- Al₂Ga₃NP₄ in No. 8: DFT-PBEsol incompressibility 96 GPa
- GaB₂P₂Sb in No. 156: DFT-PBEsol incompressibility 109 GPa
- ScYSe₂ in No. 8: DFT-r2SCAN incompressibility 84 GPa
- ordered HfS₁.₆Se₀.₄ in No. 12: PET-MAD-S 1.6+D3(BJ) (machine-learned potential) incompressibility 35 GPa
- BaAgSbSe3 in P21/m: DFT-PBEsol incompressibility 40 GPa
- CuAu₂Pd₂ in No. 12: DFT-PBEsol incompressibility 185 GPa
- Au₂Ag₂Pd₄Pt in No. 71: EAM (force field) incompressibility 165 GPa
- InPd₂Mg in No. 123: DFT-r2SCAN incompressibility 123 GPa
- V3C2 in Cmcm: DFT-PBEsol incompressibility 295 GPa
- TaYN₂ in No. 62: PET-MAD-S 1.6 (machine-learned potential) incompressibility 205 GPa
- SnPd₂Ti in No. 139: PET-OMat-S (machine-learned potential) incompressibility 141 GPa
- ordered Ga₀.₂₅Al₀.₇₅As₀.₂₅Sb₀.₇₅ in No. 156: MACE-MPA-0 (machine-learned potential) incompressibility 53 GPa
- Mg5CdGa2 in Amm2: PET-OMat-S (machine-learned potential) incompressibility 43 GPa
- Al₅CuMn₄ in No. 123: MACE-MPA-0 (machine-learned potential) incompressibility 134 GPa
- Pd₂ZrO₆ in No. 162: SevenNet-l3i5 (machine-learned potential) incompressibility 188 GPa
- LuYCl₂Br₄ in No. 5: r2SCAN+D3(BJ) incompressibility 12 GPa
- Ni₃Hf₂ in No. 64: PET-OMat-S (machine-learned potential) incompressibility 162 GPa
- ordered CsRb₂Au₃Sb₁.₅As₀.₅ in No. 6: PET-MAD-S 1.6 (machine-learned potential) incompressibility 20 GPa
- Ba3IrO7 in P4/mbm: DFT-PBEsol incompressibility 84 GPa
- Ta4Pt4Al3In in P-43m: DFT-PBEsol incompressibility 186 GPa
- Sn₃Nb₄ in No. 139: DFT-PBEsol incompressibility 149 GPa
- CoBaF₆ in No. 166: MACE-MPA-0 (machine-learned potential) incompressibility 41 GPa
- SnGa₂CdO₆ in No. 15: MACE-MPA-0 (machine-learned potential) incompressibility 106 GPa
- Ga₂GeTe in No. 122: DFT-r2SCAN incompressibility 53 GPa